| Compound | System | Theory | Remark | Segregation energy from a substitutional site in bulk Mo (negative if bound) [eV] |
|---|---|---|---|---|
| bcc Mo Σ5 (310)[001] symmetrical tilt grain boundary with Pd impurity | Mo substitutional site, 2.1 Å off the boundary plane, 1 solute/0.78 nm² | r2SCAN | this method missed its lab check | -0.61 |